Computed values

Crystal  Symmetry  Case  Functional  Remark  Result
Mo  Im-3m  ordered alloy with V on 1 of 16 Mo sites, neutral Mo15V cell of symmetry Pm-3m  RPBE  -  mean lattice constant a (of the host's cell) 3.166 Å
substitutional Sb at a Si dangling-bond site with two C and one N back bonds near the nitrided SiO₂/4H-SiC(112̄0) interface  -  distance 0.7 Å from interface 1 into 4H-SiC  HSE06 hybrid DFT  one site in one model  net spin moment (charge state 0) 0.00 μB; length of the Sb atom's shortest bond, to N (charge state 0) 2.079 Å; intrinsic atomic orbital (IAO) charge of the Sb atom (charge state 0) 0.97 e
layer of atomic N on the (100) facet of Cu  -  nitrogen coverage 10.2 nm⁻²  r²SCAN+rVV10 on rescaled rev-vdW-DF2 geometries  the same calculation in rev-vdW-DF2 missed its lab check on pure metals; metastable, as a structure with two adatoms bonded lies lower  mean adsorption energy per N atom (N taken from gaseous NH3 minus 3/2 H2, negative if exothermic) 2.03 eV
gas-phase protonolysis TS for GeH4 + HN(CH3)2 → GeH3N(CH3)2 + H2  -  singlet pathway  ωB97X-D3(BJ)  -  H-H distance (forming bond) 1.19 Å; H-H Mayer bond order (forming bond) 0.51
gaseous RhCl3(CO)  -  -  ωB97M-V//ωB97X-D3(BJ)  -  energy of the triplet relative to the singlet 27.6 kJ/mol
interstitial C at the coincidence interface of Si-terminated CoSi2(111) with two sheets of graphene  -  area per solute 1.10 nm², commensurate at 3:7 surface cells, twist angle of 10.9°, in-plane strains of 0.1% and 0.1% in the graphene  r²SCAN+rVV10  not checked against measurements; an idealized interface, with no sites tried inside the graphene; it's nearly two separate defects in one place; on the faces it's nearly two separate defects  free-surface segregation energy from its most stable form, which pushes one Co off its site into an interstice, in bulk CoSi2 (negative if bound) (solute on the CoSi2 fracture surface) -0.97 eV
SiH3N(CH3)2 adsorbed on the CH3-precovered, Si-terminated C54-TiSi2(111) surface (8.8 CH3/nm²)  -  supercell area of 1.36 nm²  optB88-vdW//rev-vdW-DF2  the same calculation in rev-vdW-DF2 missed its lab check on clean surfaces; the surface itself rearranges; an adsorbed state may be short-lived; it may split as it lands; may include a further rebuilding of the surface; it binds differently on the clean surface  change in adsorption energy from the clean surface (positive if weaker) 0.47 eV
NiSi  Pnma  Hf migration by the vacancy mechanism, on Ni's site, paired with a vacancy of Ni, axes b < a < c  r2SCAN meta-GGA  -  Bader charge of Hf (at the transition state) 1.47 e; magnetic moment of Hf (at the transition state) 0 μB; relaxation volume (at the transition state) 13.3 Å³; shortest Hf-Si distance (at the transition state) 2.51 Å; shortest Hf-Ni distance (at the transition state) 2.64 Å